Simulation summary

crystal & system & theory & remark & result \\
\hline
the reaction SiH2N(C(CH3)(NCH3))(CH3)* → Me-amd* + SiH2* on Ru(10-15) & Me-amd: N,N'-dimethylacetamidinate & optB88-vdW//rev-vdW-DF2 & not checked against measurements & reaction energy E$_{rxn}$, non-interacting separate adsorbates -0.30 eV \\
amorphous Si$_3$N$_4$ with 4.3×10¹⁴ cm⁻² NH$_2$ and 4.3×10¹⁴ cm⁻² NH & reaction N-H* + Hf(OiPr)4 → N-Hf(OiPr)3* + iPrOH (Hf(OiPr)4 = tetraisopropoxohafnium), 2.33 nm² periodic slab model & r2SCAN+rVV10 & not checked against measurements; its edge-sharing tetrahedra may be unusually reactive; one patch of a glass that a learned potential made; the slab has a lower form & reaction energy from the separated reactants to the adsorbed products -1.28 eV; overall reaction energy, separated reactants to separated products -0.59 eV; desorption energy of the gaseous by-product 0.69 eV \\
the reaction SiClI* → SiCl* + I* on Si-terminated Mo3Si(110) & - & RPBE//rev-vdW-DF2 & not checked against measurements & reaction energy E$_{rxn}$, non-interacting separate adsorbates -0.18 eV \\
clean TiN(100) & reaction RuCp2 → C10H9Ru* + H* (by C-H scission, with the H going to the surface's N; RuCp2 = bis(cyclopentadienyl)ruthenium) at a full inhibitor layer of ethanol (bound by EtOH → C2H5O* + ½ H2; 6.7 per nm²), less one molecule per cell,, 1.78 nm² periodic slab model & rev-vdW-DF2//r2SCAN+rVV10 & not checked against measurements & reaction energy from the separated reactants to the adsorbed products 1.86 eV \\